DFT results

DFT-HSE06 predicts that a rhenium dopant on a hafnium site in monoclinic HfO₂ (space group P2₁/c, no. 14) (total spin moment of 1 μB in the -4 charge state and 0 μB in the -5 charge state) (remark: an unsure charge correction) has a mass-weighted lattice relaxation ΔQ between the -4 and -5 charge states of 2.35 amu^½ Å and a maximum atomic displacement between charge states -4 and -5 of 0.13 Å.